Simulation summary

Co3Ag3Sb4 (P4/mmm); r²SCAN+rVV10; formation energy per atom: 0.27 eV/atom
Zr2Mn3Bi (P6_3/mmc); DFT-r2SCAN; formation energy per atom: -0.16 eV/atom
Co2Zr2TaN5 (P-3m1); DFT-r2SCAN; formation energy per atom: -1.00 eV/atom
PdNbO4 (P2_1/c); DFT-r2SCAN; formation energy per atom: -1.85 eV/atom
BaHfAl (Pmmm); DFT-r2SCAN; formation energy per atom: -0.12 eV/atom
Ni11IrTa6Te12 (Cm); r²SCAN+rVV10; formation energy per atom: -0.39 eV/atom
BiTa2S7 (P-1); r²SCAN+rVV10; formation energy per atom: -0.77 eV/atom
Sc2Te2Se (Fdd2); r²SCAN+rVV10; formation energy per atom: -1.60 eV/atom
Sc2CrMoN5 (P21/m); DFT-r2SCAN; formation energy per atom: -1.24 eV/atom
SrCaZnGeS5 (Pbca); DFT-r2SCAN; formation energy per atom: -1.44 eV/atom
Cd2Zn3O5 (P2_1); DFT-r2SCAN; formation energy per atom: -1.45 eV/atom
Ta2ReSi (P4_2/n), non-spin-polarized; DFT-r2SCAN; formation energy per atom: -0.48 eV/atom
Ag2CuPO4 (P-1); r²SCAN+rVV10; formation energy per atom: -1.28 eV/atom
CsLaFe12O20 (F23); DFT-HSE06; formation energy per atom: -1.80 eV/atom
dinickel boride (Ni2B) (P6_222); DFT-r2SCAN; formation energy per atom: -0.26 eV/atom [experiment: Ni2B (tetragonal, I4/mcm): formation enthalpy -63.8 kJ/mol (298 K)]
MnSi2B2O8 (P-3c1); r²SCAN+U; formation energy per atom: -2.76 eV/atom
SrFeVO5 (C2/c); r²SCAN+U; formation energy per atom: -2.52 eV/atom
Ag3Ga2P3 (Pm); r²SCAN+rVV10; formation energy per atom: -0.20 eV/atom
CsFeO2 (Pbca); r²SCAN+U; formation energy per atom: -1.78 eV/atom
V2NiH6 (C2/m); DFT-r2SCAN; formation energy per atom: -0.14 eV/atom
BaCrAs (P4/nmm); r²SCAN+rVV10; formation energy per atom: -0.78 eV/atom
La2CoTiS5 (Pmc2_1); r²SCAN+rVV10; formation energy per atom: -1.87 eV/atom
ZnMoN2 (R3m); DFT-r2SCAN; formation energy per atom: -0.42 eV/atom
Ba3Sr6La6Al6Re4O35 (Immm); DFT-r2SCAN; formation energy per atom: -3.06 eV/atom